We ran r²SCAN on Cd₂ZnSe₃ in Cmc2₁, orthorhombic and found that its average volume per atom is 27 Å3/atom.
We ran HSE06+D3 on PdPS in Pbcn, orthorhombic and found that its average volume per atom is 17 Å3/atom.